Computed values

monoclinic Cr2 Hf1 In1 K2 Se8 (#5); DFT (r2SCAN); bulk modulus B$_0$ 31 GPa
trigonal Al6 As1 P5 (#157); r²SCAN+rVV10; bulk modulus B$_0$ 89 GPa
xenotime-type scandium orthoarsenate; r²SCAN+rVV10; bulk modulus B$_0$ 168 GPa
hexagonal Be5 Cu1 Hf3 (#189); DFT (r2SCAN); bulk modulus B$_0$ 134 GPa
monoclinic N12 Na3 Ta8 (#12); DFT (r2SCAN); bulk modulus B$_0$ 196 GPa
BaSiBO4F (P21/c); DFT (r2SCAN); bulk modulus B$_0$ 77 GPa
tetragonal Al1 La1 Si1 (#109); r²SCAN+rVV10; bulk modulus B$_0$ 84 GPa
orthorhombic Ge1 H2 O6 V2 (#62); DFT (r2SCAN); bulk modulus B$_0$ 131 GPa
Cd2Al4S7 (Cmm2); r²SCAN+rVV10; bulk modulus B$_0$ 47 GPa
rhombohedral K1 N5 Ti2 W2 (#166); DFT (r2SCAN); bulk modulus B$_0$ 241 GPa
tetragonal Hf5 Te4 (#87); DFT (r2SCAN); bulk modulus B$_0$ 83 GPa
rhombohedral Ga7 Te10 (#155); r²SCAN+rVV10; bulk modulus B$_0$ 25 GPa